DFT results

## a-InGaZnO<sub>4</sub> obtained at a quenching rate of 270 K ps⁻¹, Ga atom (bonded to 4 O; to 5 O without the defect; 2.23 Å from the defect) at an O vacancy holding two H (charge 0; as two H on metals; the missing O was bonded to 2 Ga and 1 Zn; nearest metals Zn at 1.8 Å, Ga at 2.0 Å, Ga at 2.2 Å, In at 3.6 Å and Zn at 3.7 Å)
r2SCAN results
remark: not checked against measurements; a learned potential made the glass; includes a lasting rearrangement of the glass; with the core hole its sign may differ
Ga 1s binding energy shift in the initial-state approximation, relative to the Ga mean in the pristine film: 0.19 eV
Ga 1s BE shift (initial state only, same atom, defective minus pristine): 0.41 eV